Computed values

At the r2SCAN level, a neutral Mn monovacancy (V_Mn) in MnPt7 (space group Fm-3m) (μ_Mn at the Mn-rich limit) shows a formation energy of 2.27 eV. At the PBEsol level, CdRh2O4 (space group Fd-3m) shows a density of 7.56 g cm⁻³ and a ΔE vs. competing phases of 3 meV per atom. According to HSE06, Ga5P3Te3 (space group Pmm2) has a theoretical bandgap of 0.33 eV. According to r2SCAN, a single osmium impurity atom in Nb3B2 (space group P4/mbm) has an osmium heat of solution of -0.17 eV, an Os solution enthalpy at saturation of 0.58 eV and a relaxation volume of the Os solute of -4.6 Å^3.